DFT results

cleavage of the Ga–O bond in the Ga(OH)₂(H₂O)–OSn(OH)₃ cluster (a model of In, Ga, Zn or Sn oxide, e.g. IGZO or ITO) by aqueous HF, with 3 extra explicit water molecules and 1 M etchant, route where the new group first attaches to the metal
functional: LC-ωPBE-D3(BJ)/SMD//B3LYP-D4
remark: this method missed its lab check; the change with temperature is unreliable; the metal has fewer neighbors than in many solids, so may react far more easily than its film; the metal may hold too few waters; ωB97M-V's barriers on metals are below measured ones; forms with a further bridge, which can be much lower, were left out
log10(k_Eyring/s⁻¹) per bond at 80 °C with 1 mol/L etchant: 8.3

aqueous Zr(OH)F₂-OZr(OH)₃ + F⁻ reaction (Zr–O cleavage, ZrO₂ cluster model), with 3 extra explicit water molecules and 1 M etchant, route where the new group first attaches to the metal
functional: PBE0-D3(BJ)/SMD//B3LYP-D4
remark: this method missed its lab check; the change with temperature is unreliable; the metal has fewer neighbors than in many solids, so may react far more easily than its film; the metal may hold too few waters; ωB97M-V's barriers on metals are below measured ones; forms with a further bridge, which can be much lower, were left out
log10(k_Eyring/s⁻¹) per bond at 80 °C with 1 mol/L etchant: 4.1

H₃PO₄-assisted hydrolysis of the Si–N bond in the silicon nitride cluster model Si(OH)₃-NHSiF₃ in aqueous solution, 3 extra explicit H2O, [etchant] = 1 M, associative pathway
functional: LC-ωPBE-D3(BJ)/SMD//B3LYP-D4
remark: this method missed its lab check; the change with temperature is unreliable; ωB97M-V's Si-N barriers are far below those from measured etch rates
log10(k_Eyring/s⁻¹) per bond at 80 °C with 1 mol/L etchant: 0.2
log10(k_Eyring/s⁻¹) per bond at 160 °C with 1 mol/L etchant: 0.4

Si-Si bond cleavage in SiF₃-SiH(SiH₃)₂ (a cluster model of silicon) by F⁻ in aqueous solution, 3 extra explicit H2O, [etchant] = 1 M, associative pathway
functional: ωB97M-V/C-PCM//B3LYP-D4
remark: this method missed its lab check; the change with temperature is unreliable
log10(k_Eyring/s⁻¹) per bond at 80 °C with 1 mol/L etchant: 5.3